- RbPb3Br7 (space group C2/m): r2SCAN+rVV10 Pb–Br nearest-neighbor distance 2.98 Å, Rb–Br nearest-neighbor distance 3.36 Å
- Ni2B (space group No. 12): DFT (r2SCAN) nearest-neighbour B–B distance 1.83 Å, Ni–B nearest-neighbor distance 2.01 Å
- Pb2Ca6NF (space group No. 225): DFT (r2SCAN) Ca–N nearest-neighbor distance 2.36 Å, Ca–F nearest-neighbor distance 2.55 Å, Ca–Pb nearest-neighbor distance 3.48 Å
- HgSr (space group No. 221): DFT (r2SCAN) Sr–Hg nearest-neighbor distance 3.44 Å
- SrCa2F (space group Fd-3m): r2SCAN+rVV10 Ca–F nearest-neighbor distance 2.28 Å, Sr–Ca nearest-neighbor distance 4.36 Å
- Cr8FeMn3O16 (space group No. 8): r2SCAN+U Cr–O nearest-neighbor distance 1.99 Å, Fe–O nearest-neighbor distance 2.01 Å, Mn–O nearest-neighbor distance 2.03 Å
- Ga10IrLa2 (space group No. 139): DFT (r2SCAN) nearest-neighbour Ga–Ga distance 2.44 Å, Ir–Ga nearest-neighbor distance 2.55 Å, La–Ga nearest-neighbor distance 3.24 Å
- EuGeF6 (space group No. 225): DFT (r2SCAN) Ge–F nearest-neighbor distance 1.80 Å, Eu–F nearest-neighbor distance 2.41 Å